{"compound": "fluorinated monoclinic HfO2(-111), with 18.3 F per nm²", "system": "surface Hf atom (bonded to 3 O and 4 F, and to F of the adsorbate; 2.2 Å below the adsorbate-free surface's top heavy atom) beside intact adsorbed CHF3, coverage 0.76 per nm²", "method": "PBEsol ΔSCF on r2SCAN+rVV10 geometries", "remark": "its lab check passed, but had no case like this; the surface is metastable, as it has a lower form; less sure for a transition metal in a compound", "binding energy offset of the hafnium 4f7/2 photoemission peak from the substrate's own peak [eV]": 1.06}